amorphous InGaZnO4 of low density (5.24 g/cm³), Zn atom (bonded to 4 O; 3.88 Å from the defect) at interstitial H (charge -1; as a hydroxyl; nearest metals Zn at 2.4 Å, In at 2.6 Å, In at 3.0 Å, Ga at 3.2 Å and Ga at 3.2 Å) by r²SCAN (remark: not checked against measurements; a learned potential made the glass; metals trap two of the electrons, and in HSE06 such forms are almost never as stable as charge +1; includes a lasting rearrangement of the glass; without the cell's charged background, about 0.2 eV higher per unit of positive charge; with the core hole its sign may differ) → Zn 1s XPS binding energy shift (initial-state approximation) referenced to the mean of all Zn sites in the defect-free film 0.16 eV, ΔE$_B$(Zn 1s, initial state) with respect to the same site in the defect-free cell 0.26 eV